Q: What does HISS give for a Si atom occupying a C lattice site (Si_C) in Ti4NbC4 in #87 (substitution level 1/16)?
A: The density of electronic states g(E) within roughly 0.4 eV on either side of the Fermi level is 0.279 states/eV per atom.

Task: estimate the DFT-r2SCAN result for L21 HfAu2In.
Answer: density of electronic states g(E) within roughly 0.4 eV on either side of the Fermi level 0.295 states/eV per atom

Task: estimate the optB88-vdW result for TaB2 in #164.
Answer: density of electronic states g(E) within roughly 0.4 eV on either side of the Fermi level 0.341 states/eV per atom

Task: estimate the DFT-HSE06 result for neutral Cu in an interstitial position (Cu_i) in In3As2Sb in #164 (24-atom simulation cell).
Answer: density of electronic states g(E) within roughly 0.4 eV on either side of the Fermi level 0.369 states/eV per atom

Q: What does MGGAC give for a Fe atom occupying a Cr lattice site (Fe_Cr) in CrRu2Sn in #166 (substitution level 1/8) (remark: doubtful: the average over energy may be far from the value at the Fermi level itself, and can even change the other way)?
A: The density of electronic states g(E) within roughly 0.4 eV on either side of the Fermi level is 0.274 states/eV per atom.

Q: What does DFT-PBEsol give for a Li atom occupying a Pt lattice site (Li_Pt) in L12 FePt3 in #221 (substitution level 1/24) (remark: not the ground state)?
A: The density of electronic states g(E) within roughly 0.4 eV on either side of the Fermi level is 1.024 states/eV per atom, the spin polarization near the Fermi level is -41.89 %, the M_tot per cell is 33.73 Bohr magnetons and the largest local spin magnetic moment μ_spin is 3.258 Bohr magnetons.

Task: estimate the DFT-HSE06 result for the neutral Y self-interstitial (Y_i) in CaY3Ag4 in #123 (32-atom simulation cell).
Answer: density of electronic states g(E) within roughly 0.4 eV on either side of the Fermi level 0.568 states/eV per atom

Task: estimate the DFT-r2SCAN result for a neutral Ni-on-P antisite in Ti5Ni4P4 in P-1 (26-atom cell).
Answer: density of electronic states g(E) within roughly 0.4 eV on either side of the Fermi level 0.674 states/eV per atom

Task: estimate the DFT-PBEsol result for Fe5GaGe2 in I4/mmm.
Answer: density of electronic states g(E) within roughly 0.4 eV on either side of the Fermi level 0.831 states/eV per atom, spin polarization near the Fermi level 4.93 % and largest local spin magnetic moment μ_spin 2.358 Bohr magnetons

Q: What does DFT-r2SCAN give for a neutral Ta vacancy in a sheet of TaPdNiTe3 (36-atom cell)?
A: The density of electronic states g(E) within roughly 0.4 eV on either side of the Fermi level is 0.549 states/eV per atom.

Task: estimate the WC result for Hf3Nb3Si2 in #148.
Answer: density of electronic states g(E) within roughly 0.4 eV on either side of the Fermi level 1.022 states/eV per atom

Q: What does DFT-HSE06 give for a neutral Hf vacancy (site 2 of 3) in Hf3Zr2CN4 in R3m (30-atom cell)?
A: The density of electronic states g(E) within roughly 0.4 eV on either side of the Fermi level is 0.200 states/eV per atom.